1. Sc2GaAlN4 (C2/m), (010) face, 4.6 Å film: HISS computed Eg 1.90 eV